4H-SiC (P63mc), vacancy of C next to interstitial H, on the hexagonal site of C, net spin 1 μB at charge +2 and 0 μB at charge +1, in a metastable form at charge +1 by HSE06 (remark: one charge is never the lowest (negative U); such values missed their lab check) → PL band width W(0 K) for electron capture by the +2 state 0.38 eV
β-gallia (C2/m), N_O–H_i pair, on the O site with 3 Ga neighbours at a mean 1.87 Å, net spin 1 μB at charge +1 and 0 μB at charge 0, in a metastable form at charge 0 by HISS (remark: one charge is never the lowest (negative U); the host also self-traps holes; such values missed their lab check) → 0 K emission peak width (FWHM) for capture of a VBM hole by the 0 charge state 0.58 eV